Simulation summary

HSE06 run on 4H-SiC (space group P63mc, #186), B_Si-O_i associate, 4H polytype, charge 0, spin 1/2, on the hexagonal site of Si, about C1 symmetry, nucleus: C with 4 Si at 1.87 to 1.89 Å, 2.83 Å from the atom with the most spin, mean of 2 alike finished: principal ¹³C hyperfine coupling constant of smallest magnitude = 21.3 MHz, principal ¹³C hyperfine coupling constant of intermediate magnitude = 21.5 MHz, largest-magnitude principal value of the ¹³C hyperfine tensor = 34.8 MHz, core-polarization contribution to the ¹³C isotropic hyperfine coupling constant = -4.20 MHz